Simulation summary

La2Zn3GaGe4 (P-4m2) by r2SCAN meta-GGA => mean Bader basin volume (La) 23.0 Å³, mean Bader basin volume (Zn) 15.8 Å³, mean Bader basin volume (Ga) 18.4 Å³, mean Bader basin volume (Ge) 22.7 Å³
C₁₀H₉N₃O₂S (P1̄, No. 2) by r2SCAN+rVV10 => volume 9.8 Å³ per atom
SnMn₂Tl₂S₆ (C2/m, No. 12) by r2SCAN meta-GGA => resistivity times mean free path along worst axis 80.7 ×10⁻¹⁶ Ω m², spin polarisation of current 100 %
SnAuCe (P6₃mc, No. 186) by r2SCAN meta-GGA => field gradient Vzz (Sn) 6.46 ×10²¹ V/m², field gradient's asymmetry (Sn) 0.01
ordered K₂CdSn₀.₅Ge₀.₅ (Amm2, No. 38) by r2SCAN + SOC => valence spin splitting 0.00 meV, valence spin splitting coefficient α 0.16 eV Å, conduction spin splitting 0.00 meV, conduction spin splitting coefficient α 0.12 eV Å
CrW₂V (P4/mmm, No. 123) by r2SCAN meta-GGA => mean Bader charge (V) 0.76 e, mean Bader charge (W) -0.50 e, mean Bader charge (Cr) 0.24 e
ordered Cs₀.₂₅Rb₀.₇₅Br (Pm3̄m, No. 221) by r2SCAN+rVV10 => formation energy -1.98 eV per atom
In₃Ag₂La (Immm, No. 71) by r2SCAN meta-GGA => resistivity times mean free path along worst axis 31.8 ×10⁻¹⁶ Ω m²
FeMn₃AsP₃ (Pm, No. 6) by r2SCAN meta-GGA => largest spin moment within a sphere 2.52 μB
BaSiTe₃ (P1̄, No. 2) by r2SCAN+rVV10 => energy above hull 65 meV/atom, cohesive energy 3.79 eV/atom, density 5.11 g/cm³, formation energy with spin-orbit coupling -0.870 eV/atom
C₈H₁₀Cu₂F₄N₄O₂ (P2₁/c, No. 14) by r2SCAN+rVV10 shifted to the HSE06 gap => refractive index at long wavelengths 1.72, electronic permittivity 2.95, refractive index at 589 nm 1.75, birefringence at long wavelengths 0.258, birefringence at 589 nm 0.282, Abbe number 26
PdTi₈Si₂Sb₄ (I4̄2m, No. 121) by r2SCAN meta-GGA => log moment slope with log volume 8.18, hydrostatic bulk modulus 118 GPa
mullite-type Al₂Ga₂Bi₂O₉ by r2SCAN + SOC => valence spin splitting 0.00 meV, valence spin splitting coefficient α 0.00 eV Å, conduction spin splitting 0.00 meV, conduction spin splitting coefficient α 0.00 eV Å
LiNdGe (P-62m) by r2SCAN meta-GGA => mean Bader basin volume (Li) 3.9 Å³, mean Bader basin volume (Nd) 23.1 Å³, mean Bader basin volume (Ge) 40.3 Å³
Zn₂RuMg (P4/mmm, No. 123) by r2SCAN meta-GGA => quadrupole coupling size (Ru) 39.1 MHz, highest NQR line (Ru) 11.7 MHz, field gradient Vzz (Zn) 5.96 ×10²¹ V/m², field gradient's asymmetry (Zn) 0.11, quadrupole coupling size (Zn) 17.6 MHz, highest NQR line (Zn) 5.26 MHz
IrNi₃Hf₂Si₄ (P4̄m2, No. 115) by r2SCAN meta-GGA => colour CIELAB (L*) 75, colour CIELAB (a*) -1, colour CIELAB (b*) -1, colour CIELAB (C*) 1
In₄MgBa₅ (P4/mmm, No. 123) by r2SCAN meta-GGA => electrons per atom (filled shells, Ba 5p) 6.0, band centre from the Fermi level (filled shells, Ba 5p) -14.09 eV, electrons per atom (filled shells, In 5s) 1.7, band centre from the Fermi level (filled shells, In 5s) -4.99 eV, electrons per atom (filled shells, In 5p) 2.7, band centre from the Fermi level (filled shells, In 5p) -0.97 eV
ordered Hg₀.₂Cd₀.₈Se (P3m1, No. 156) by r2SCAN+rVV10 => mean Bader charge (Hg) 0.44 e, mean Bader charge (Cd) 0.82 e, mean Bader charge (Se) -0.74 e
GaPd₄La₂Si₃ (P4̄m2, No. 115) by r2SCAN meta-GGA => resistivity times mean free path along worst axis 33.0 ×10⁻¹⁶ Ω m²
Fe₃(HPO₄)₄·4H₂O (P2₁/c, No. 14) by r2SCAN+U => largest spin moment within a sphere 4.03 μB, best other order less best altermagnet -2.0 meV per magnetic atom
FeAgF₅ (C2/c, No. 15) by r2SCAN+U shifted to the HSE06 gap => onset of direct absorption at 1 per μm 2.86 eV, calculated onset above band gap 0.07 eV, onset of direct absorption at 10 per μm 3.06 eV, direct absorption at 589 nm 0.00 per μm, efficiency of an ideal solar cell 0.5 μm thick by direct absorption 6.0 %
PtV₂Nb (P4₂/mmc, No. 131) by r2SCAN meta-GGA => states at the Fermi level per eV per atom of its element (Nb 4d) 0.57, states at the Fermi level per eV per atom of its element (V 3d) 1.12, states at the Fermi level per eV per atom of its element (Pt 5d) 0.35
YTlCs₂Br₆ (P2₁/c, No. 14) by r2SCAN shifted to the HSE06 gap + SOC => refractive index at 589 nm (at 11° from a) 1.87, refractive index at 589 nm (at 44° from c) 1.88, refractive index at 589 nm (along b) 1.89
C6H4F2O (P212121) by r2SCAN+rVV10 => formation energy -0.49 eV per atom